Calculated properties

formula  theory  remark  hopping barrier along the easiest diffusion direction [eV]
a single Mo adatom on Mo(110)  PBEsol  the same calculation in r2SCAN+rVV10 missed its lab check on barriers  0.595